Simulation summary

We ran HSE06 on an O vacancy near the interface of HfO2 on Si(001) (3.2 Å into the amorphous HfO2 from interface 2, the lower (001) face of Si against HfO2, at a site bonded to 3 Hf) (remark: one site in one model; this method missed its lab check) and found that its ε(+1/0) − E_VBM, Si is 1.06 eV, its energy from the +1/0 defect level up to the conduction band minimum of silicon is 0.06 eV, its +1/0 trap level above the valence band edge of amorphous HfO2 is 3.82 eV and its trap level (+1/0) below EC of a-HfO2 is 1.73 eV.
When the oxidation of the Ge–Ge bond in the germanium cluster model GeF3–GeH3 by HO2⁻ in aqueous solution (3 further explicit waters, etchant at 1 mol/L, multistep oxidation) is calculated with ωB97M-V/SMD//B3LYP-D4 (remark: this method missed its lab check; probably too high, as this functional overestimates saddles with a long O-O bond), the electronic energy of the seventh transition state relative to the separated reactants (Ge-O forms, O-O breaks and H transfer) is -37.5 kJ/mol.
We ran PBEsol on (In, Sb) co-doped rutile TiO2 with 1 In and 1 Sb on Ti sites in 8 formula units (lowest arrangement found, stress-free, space group Cm) (remark: not checked against measurements) and found that its ω_min of the optical phonons at Γ (24-atom cell, nonanalytic term excluded) is 77 cm⁻¹ and its highest zone-centre optical phonon frequency in the 24-atom cell without LO-TO splitting is 788 cm⁻¹.
We ran r2SCAN on orthorhombic ScRuSi (remark: not checked against measurements) and found that its percentage Sc s character of the projected density of states at the Fermi level is 1 %, its Sc p-orbital share of the PDOS at EF is 2 %, its Sc d contribution to the projected density of states at the Fermi level is 37 %, its percentage Ru s character of the projected density of states at the Fermi level is 1 %, its Ru p-orbital share of the PDOS at EF is 3 % and its Ru d contribution to the projected density of states at the Fermi level is 33 %.